{"compound": "Ti2Pd2Zn2InAl", "space_group": "P-4m2, #115", "method": "BEEF-vdW", "density of states within about 0.2 eV of the Fermi level [states/eV per atom]": 0.532}